Simulation summary

Q: What does rVV10 give for Ti2SSe3 (space group Pmm2)?
A: The E_form is -1.03 eV atom⁻¹.

Q: What does SevenNet-l3i5 (machine-learned potential) give for PdAg2F5 (space group C2/m)?
A: The E_form is -1.21 eV atom⁻¹.

Task: estimate the PET-OMAD-S (machine-learned potential) result for NbZrInAl (space group P4mm).
Answer: E_form -0.26 eV atom⁻¹

Task: estimate the rev-vdW-DF2 result for LaClAt2 (space group R3m).
Answer: E_form -1.82 eV atom⁻¹

In experiments on PuPt2 (Fd-3m), the formation enthalpy is -190 kJ/mol, or -0.656 eV/atom (298 K, Knudsen effusion mass spectrometry).
Task: estimate the r²SCAN result for PuPt2 (space group Fd-3m).
Answer: E_form -1.01 eV atom⁻¹

Q: What does r²SCAN give for Bi3Sb2S2 (space group C2/m)?
A: The E_form is -0.09 eV atom⁻¹.

Q: What does RPA@r2SCAN give for Li2BrI (space group P4/mmm) (remark: doubtful: it includes the strain energy of another functional's geometry)?
A: The E_form is -1.67 eV atom⁻¹.

Task: estimate the WC result for PbRhO3 (space group P6_3/mmc).
Answer: E_form -0.75 eV atom⁻¹

Task: estimate the r²SCAN result for CoPd4Zn (space group P4/mmm) (remark: doubtful: the cell isn't fully relaxed).
Answer: E_form -0.23 eV atom⁻¹

Task: estimate the TPSS result for BaGaO3 (space group Pm-3m).
Answer: E_form -2.01 eV atom⁻¹

Q: What does r2SCAN+D3(BJ) give for NbV2Si (space group Ama2)?
A: The E_form is -0.45 eV atom⁻¹.

Q: What does HSE06 give for UZn2P2O10 (space group C2/m)?
A: The E_form is -2.46 eV atom⁻¹.

Q: What does PBEsol give for Ca4Zn2Al (space group R-3m)?
A: The E_form is -0.15 eV atom⁻¹.

Q: What does MS-PBEl give for PtNiAl2 (space group P4/mmm)?
A: The E_form is -0.87 eV atom⁻¹.

Q: What does r²SCAN give for CoRh3Bi4S4 (space group R3)?
A: The E_form is -0.42 eV atom⁻¹.

Task: estimate the LDA result for PdAl3Bi3 (space group I4mm) (remark: doubtful: it includes the strain energy of another functional's geometry).
Answer: E_form -0.07 eV atom⁻¹

Task: estimate the vdW-DF-cx result for Ba6MgHg (space group I4/mmm) (remark: doubtful: it includes the strain energy of another functional's geometry).
Answer: E_form -0.13 eV atom⁻¹

Q: What does SevenNet-0 (machine-learned potential) give for CuSnAgIn (space group Pmm2)?
A: The E_form is 0.07 eV atom⁻¹.

Measurements on Cu3Au (Pm-3m) find a formation enthalpy of -26.8 kJ/mol, or -0.0694 eV/atom (L12).
Task: estimate the PBEsol result for L12 Cu3Au.
Answer: E_form -0.04 eV atom⁻¹

Task: estimate the AM05 result for IrCo8 (space group I4/mmm) (remark: doubtful: it includes the strain energy of another functional's geometry).
Answer: E_form 0.05 eV atom⁻¹

Q: What does MACE-MPA-0 (machine-learned potential) give for Y2NiGa (space group P4/mmm)?
A: The E_form is -0.49 eV atom⁻¹.

Task: estimate the RPA@PBEsol result for VMn2 (space group Fd-3m) (remark: doubtful: it includes the strain energy of another functional's geometry).
Answer: E_form -0.05 eV atom⁻¹

Task: estimate the GAM result for PdInCl6 (space group P-1) (remark: doubtful: it includes the strain energy of another functional's geometry).
Answer: E_form -0.61 eV atom⁻¹

Q: What does HSE06 give for LaZrP2 (space group R-3m) (remark: doubtful: it includes the strain energy of another functional's geometry)?
A: The E_form is -1.64 eV atom⁻¹.